InZn2Sc in #63 by r2SCAN meta-GGA → free-carrier plasma frequency 4.81 eV, root-mean-square Fermi velocity 6.19 ×10⁵ m/s, λ × ρ0 14.1 ×10⁻¹⁶ Ω m², min. plasma freq. 4.77 eV, largest principal plasma frequency 4.86 eV, product of resistivity and electron mean free path along the most favourable axis 13.1 ×10⁻¹⁶ Ω m²
WMoB2 in I-4m2 by r2SCAN meta-GGA → free-carrier plasma frequency 5.61 eV, root-mean-square Fermi velocity 6.40 ×10⁵ m/s, λ × ρ0 10.6 ×10⁻¹⁶ Ω m², min. plasma freq. 4.74 eV, largest principal plasma frequency 6.00 eV, product of resistivity and electron mean free path along the most favourable axis 9.33 ×10⁻¹⁶ Ω m²
ordered Ta0.5Nb0.5Rh in #123 by r2SCAN meta-GGA → free-carrier plasma frequency 7.41 eV, root-mean-square Fermi velocity 6.63 ×10⁵ m/s, λ × ρ0 6.21 ×10⁻¹⁶ Ω m², min. plasma freq. 7.28 eV, largest principal plasma frequency 7.67 eV, product of resistivity and electron mean free path along the most favourable axis 5.91 ×10⁻¹⁶ Ω m²
Pt5PdFe6 in #71 by r2SCAN meta-GGA → free-carrier plasma frequency 6.08 eV, root-mean-square Fermi velocity 5.59 ×10⁵ m/s, λ × ρ0 9.28 ×10⁻¹⁶ Ω m², min. plasma freq. 5.86 eV, largest principal plasma frequency 6.25 eV, product of resistivity and electron mean free path along the most favourable axis 8.35 ×10⁻¹⁶ Ω m²
Ga3RhSr in #194 by r2SCAN meta-GGA → free-carrier plasma frequency 4.57 eV, root-mean-square Fermi velocity 5.30 ×10⁵ m/s, λ × ρ0 13.3 ×10⁻¹⁶ Ω m², min. plasma freq. 3.79 eV, largest principal plasma frequency 4.91 eV, product of resistivity and electron mean free path along the most favourable axis 11.7 ×10⁻¹⁶ Ω m²
yttrium in #166 by r2SCAN meta-GGA → free-carrier plasma frequency 2.55 eV, root-mean-square Fermi velocity 2.59 ×10⁵ m/s, λ × ρ0 22.2 ×10⁻¹⁶ Ω m², min. plasma freq. 1.84 eV, largest principal plasma frequency 2.84 eV, product of resistivity and electron mean free path along the most favourable axis 19.0 ×10⁻¹⁶ Ω m²
AlPt2Sr in #166 by r2SCAN meta-GGA → free-carrier plasma frequency 4.25 eV, root-mean-square Fermi velocity 5.77 ×10⁵ m/s, λ × ρ0 16.9 ×10⁻¹⁶ Ω m², min. plasma freq. 3.38 eV, largest principal plasma frequency 5.60 eV, product of resistivity and electron mean free path along the most favourable axis 10.3 ×10⁻¹⁶ Ω m²
Pt2MgYGe2 in #164 by r2SCAN meta-GGA → free-carrier plasma frequency 5.47 eV, root-mean-square Fermi velocity 7.43 ×10⁵ m/s, λ × ρ0 12.7 ×10⁻¹⁶ Ω m², min. plasma freq. 4.11 eV, largest principal plasma frequency 6.04 eV, product of resistivity and electron mean free path along the most favourable axis 10.8 ×10⁻¹⁶ Ω m²
Ga3Pt4La2Ca in #115 by r2SCAN meta-GGA → free-carrier plasma frequency 3.85 eV, root-mean-square Fermi velocity 4.28 ×10⁵ m/s, λ × ρ0 15.0 ×10⁻¹⁶ Ω m², min. plasma freq. 2.87 eV, largest principal plasma frequency 4.26 eV, product of resistivity and electron mean free path along the most favourable axis 11.9 ×10⁻¹⁶ Ω m²
Ru6VTa5 in #71 by r2SCAN meta-GGA → free-carrier plasma frequency 3.22 eV, root-mean-square Fermi velocity 3.23 ×10⁵ m/s, λ × ρ0 17.4 ×10⁻¹⁶ Ω m², min. plasma freq. 2.91 eV, largest principal plasma frequency 3.50 eV, product of resistivity and electron mean free path along the most favourable axis 12.3 ×10⁻¹⁶ Ω m²
CaCu5 in P6/mmm by r2SCAN meta-GGA → free-carrier plasma frequency 6.50 eV, root-mean-square Fermi velocity 8.05 ×10⁵ m/s, λ × ρ0 9.93 ×10⁻¹⁶ Ω m², min. plasma freq. 5.61 eV, largest principal plasma frequency 7.98 eV, product of resistivity and electron mean free path along the most favourable axis 6.96 ×10⁻¹⁶ Ω m²
TiIrAuZn in P4mm by r2SCAN meta-GGA → free-carrier plasma frequency 4.55 eV, root-mean-square Fermi velocity 4.99 ×10⁵ m/s, λ × ρ0 12.9 ×10⁻¹⁶ Ω m², min. plasma freq. 4.43 eV, largest principal plasma frequency 4.60 eV, product of resistivity and electron mean free path along the most favourable axis 11.6 ×10⁻¹⁶ Ω m²
diniobium carbide in #164 by r2SCAN meta-GGA → free-carrier plasma frequency 3.10 eV, root-mean-square Fermi velocity 4.51 ×10⁵ m/s, λ × ρ0 25.4 ×10⁻¹⁶ Ω m², min. plasma freq. 3.01 eV, largest principal plasma frequency 3.28 eV, product of resistivity and electron mean free path along the most favourable axis 23.1 ×10⁻¹⁶ Ω m²
Hf3Ni2CuAl3 in P-62m by r2SCAN meta-GGA → free-carrier plasma frequency 3.16 eV, root-mean-square Fermi velocity 3.97 ×10⁵ m/s, λ × ρ0 21.7 ×10⁻¹⁶ Ω m², min. plasma freq. 1.44 eV, largest principal plasma frequency 5.08 eV, product of resistivity and electron mean free path along the most favourable axis 9.05 ×10⁻¹⁶ Ω m²
Zn2Cu15Ba2 in #166 by r2SCAN meta-GGA → free-carrier plasma frequency 3.89 eV, root-mean-square Fermi velocity 5.08 ×10⁵ m/s, λ × ρ0 17.9 ×10⁻¹⁶ Ω m², min. plasma freq. 3.51 eV, largest principal plasma frequency 4.57 eV, product of resistivity and electron mean free path along the most favourable axis 13.4 ×10⁻¹⁶ Ω m²
Ir5Ru3 in #65 by r2SCAN meta-GGA → free-carrier plasma frequency 9.23 eV, root-mean-square Fermi velocity 7.20 ×10⁵ m/s, λ × ρ0 4.37 ×10⁻¹⁶ Ω m², min. plasma freq. 9.11 eV, largest principal plasma frequency 9.38 eV, product of resistivity and electron mean free path along the most favourable axis 4.25 ×10⁻¹⁶ Ω m²
MnNi7As2Te2 in I4/mmm by r2SCAN meta-GGA → free-carrier plasma frequency 4.65 eV, root-mean-square Fermi velocity 5.30 ×10⁵ m/s, λ × ρ0 13.4 ×10⁻¹⁶ Ω m², min. plasma freq. 2.35 eV, largest principal plasma frequency 5.44 eV, product of resistivity and electron mean free path along the most favourable axis 10.0 ×10⁻¹⁶ Ω m²
Au3Pt3Te8 in #166 by r2SCAN+rVV10 → free-carrier plasma frequency 2.57 eV, root-mean-square Fermi velocity 3.92 ×10⁵ m/s, λ × ρ0 32.3 ×10⁻¹⁶ Ω m², min. plasma freq. 2.53 eV, largest principal plasma frequency 2.64 eV, product of resistivity and electron mean free path along the most favourable axis 31.3 ×10⁻¹⁶ Ω m²
Al4Au3Ca2Si2 in #65 by r2SCAN meta-GGA → free-carrier plasma frequency 5.20 eV, root-mean-square Fermi velocity 7.92 ×10⁵ m/s, λ × ρ0 14.9 ×10⁻¹⁶ Ω m², min. plasma freq. 3.59 eV, largest principal plasma frequency 6.21 eV, product of resistivity and electron mean free path along the most favourable axis 10.7 ×10⁻¹⁶ Ω m²
Ru5CoSc2B2 in #127 by r2SCAN meta-GGA → free-carrier plasma frequency 2.98 eV, root-mean-square Fermi velocity 2.49 ×10⁵ m/s, λ × ρ0 15.9 ×10⁻¹⁶ Ω m², min. plasma freq. 1.59 eV, largest principal plasma frequency 4.65 eV, product of resistivity and electron mean free path along the most favourable axis 7.17 ×10⁻¹⁶ Ω m²
Zn3Pd2Ti2 in #12 by r2SCAN meta-GGA → free-carrier plasma frequency 2.52 eV, root-mean-square Fermi velocity 3.35 ×10⁵ m/s, λ × ρ0 27.0 ×10⁻¹⁶ Ω m², min. plasma freq. 2.45 eV, largest principal plasma frequency 2.62 eV, product of resistivity and electron mean free path along the most favourable axis 25.6 ×10⁻¹⁶ Ω m²
YbPtSb in F-43m by r2SCAN meta-GGA → free-carrier plasma frequency 2.53 eV, root-mean-square Fermi velocity 1.58 ×10⁵ m/s, λ × ρ0 23.0 ×10⁻¹⁶ Ω m²
GaMgCaSr in #216 by r2SCAN meta-GGA → free-carrier plasma frequency 4.39 eV, root-mean-square Fermi velocity 6.25 ×10⁵ m/s, λ × ρ0 16.5 ×10⁻¹⁶ Ω m²
As2Te5 in C2/m by r2SCAN+rVV10 → free-carrier plasma frequency 0.74 eV, root-mean-square Fermi velocity 3.83 ×10⁵ m/s, λ × ρ0 373 ×10⁻¹⁶ Ω m², min. plasma freq. 0.39 eV, largest principal plasma frequency 0.96 eV, product of resistivity and electron mean free path along the most favourable axis 240 ×10⁻¹⁶ Ω m²